First-principles data

Within r2SCAN meta-GGA, ZnPtF6 (R-3) is found to have an energy of formation of -1.96 eV per atom.
Within HSE12s+SOC, CaIn (Pm-3m) is found to have a volume of 28.9 Å³ per atom.
RuCo2IrRh2Al6 (Pmm2) (Pmm2 order with 50% unlike pairs) was studied in r2SCAN meta-GGA, where its density of states within about 0.4 eV of the Fermi level equals 0.223 states/eV per atom and its energy relative to the Pmm2 order with 33% unlike pairs equals -1.930 meV/atom.
Within GW (G0W0 from r2SCAN), Cd4HgSTe4 (R3m) is found to have a theoretical smallest direct gap of 0.656 eV.
NbRh (P2/m) was studied in MACE-MPA-0 (machine-learned potential), where its energy of formation equals -0.40 eV per atom.
Cd7HgSeTe7 (R3m) was studied in DFT (PBEsol), where its volume equals 33.5 Å³ per atom.
Within HSE06 hybrid DFT, ZrGa (Cmcm) (on the lattice of ZrSi) is found to have a theoretical band gap of 0.00 eV.
Within DFT-LDA, USiS (P4/nmm) (+2.4% biaxial strain in the (001) plane, other dimensions held) is found to have a theoretical band gap of 0.00 eV.
Within optPBE-vdW, Nb4MoGe3 (I4/mcm) is found to have an energy of formation of -0.40 eV per atom.
Within r2SCAN meta-GGA, AgCu3 (Pmmn) (on the lattice of AgAl3) is found to have a theoretical band gap of 0.00 eV.
Within HSE06 hybrid DFT, TiNbRh6Ga4 (Cmmm) is found to have a volume of 14.0 Å³ per atom.
LiNaBi2S4 (P2/m) was studied in mTASK, where its mean electron mass equals 0.38 electron masses.
InGeP (Cm) was studied in DFT (PBEsol), where its volume equals 20.2 Å³ per atom.
Mg2SiS4 (P-3m1) was studied in HSE06 hybrid DFT, where its density equals 2.444 g/cm³, its mean distance to the nearest neighbour equals 2.259 Å, its lattice constant a equals 7.360 Å, its lattice constant c equals 5.937 Å and its mean distance from the S site to its first shell of neighbours equals 2.134 Å.
Within r2SCAN meta-GGA, Lu2ZnNi2 (Immm) is found to have a volume of 17.1 Å³ per atom.
Within r2SCAN+rVV10, a sheet of HfZrS2Te2 (+1% uniaxial strain in its plane, at right angles to a shortest lattice vector) (remark: doubtful) is found to have a work function of 5.07 eV.
Zr2VGe6 (C222) was studied in r2SCAN meta-GGA, where its volume equals 16.9 Å³ per atom.
HfZr2SiC4 (P3m1) (at 5 GPa) was studied in HSE06 hybrid DFT, where its theoretical band gap equals 1.36 eV.
Fe5Pt3 (I-4m2) (at 1.5 GPa) was studied in r2SCAN meta-GGA, where its density of states within about 0.2 eV of the Fermi level equals 0.717 states/eV per atom, its spin polarisation near the Fermi level equals -69.72 % and its largest spin moment on one atom equals 3.152 μB.
C4H12Si (Pnma) (at 6 GPa) was studied in HSE06+D3, where its volume equals 6.8 Å³ per atom.
Within HSE06 hybrid DFT, AuP3O8 (C2/m) is found to have a theoretical band gap of 4.83 eV.
Within DFT-LDA, SrRh2O6 (P-31m) is found to have a net moment of 0.00 μB per atom.
Within DFT (PBEsol), CsRb3Cu2Sn2 (Pm) (+0.5% biaxial strain in the (010) plane) is found to have a volume of 38.6 Å³ per atom.
TiNi4Zn2Ge (P4/mmm) (P4/mmm order with 33% unlike pairs) was studied in r2SCAN+rVV10, where its theoretical band gap equals 0.00 eV.